First-principles data

## cubic BTO, -2.4% (001) biaxial strain
DFT-r2SCAN results
mean in-plane stress (negative in compression): -9.504 GPa

## L12 Pt₃Fe (#221), +0.8% (001) biaxial strain
DFT (LDA) results
remark: not the ground state
mean in-plane stress (negative in compression): 2.517 GPa